formula & space group & case & method & result \\
\hline
Fe2Mn3Ge3 & P63/mcm & substitutional Al impurity at the Ge site, 1/12 substitution & DFT-r2SCAN & density of states within about 0.4 eV of the Fermi level 0.469 states/eV per atom; spin polarisation near the Fermi level -33.78 %; net spin moment of the cell 54.7 μB; largest spin moment on one atom 3.424 μB \\
Nb4TaZrN6 & P3m1 & substitutional Sb impurity at the Nb site (site 4 of 4), 1/16 substitution & r2SCAN+SOC & density of states within about 0.4 eV of the Fermi level 0.272 states/eV per atom \\
CuCo2Hf3 & P4/mmm & - & BEEF-vdW & density of states within about 0.4 eV of the Fermi level 0.928 states/eV per atom \\
V2Nb & Fd-3m & substitutional W impurity at the Nb site, 1/8 substitution & DFT-HSE06 & density of states within about 0.4 eV of the Fermi level 0.950 states/eV per atom \\
Mo3TiZr2N6 & P312 & neutral Mo vacancy (site 2 of 3), 36 atoms per supercell & DFT-HSE06 & density of states within about 0.4 eV of the Fermi level 0.277 states/eV per atom \\
Al8Ti15NaN8 & P3m1 & - & DFT-HSE06 & density of states within about 0.4 eV of the Fermi level 0.308 states/eV per atom \\
PtPd3La4Si4 & C2 & - & DFT-PBEsol & density of states within about 0.4 eV of the Fermi level 0.674 states/eV per atom; energy of mixing from LaPdSi and LaPtSi in the I41md structure -1.576 meV/atom \\
cubic titanium trialuminide & - & substitutional Ir impurity at the Ti site, with 11.1% iridium & optB88-vdW & density of states within about 0.4 eV of the Fermi level 0.497 states/eV per atom \\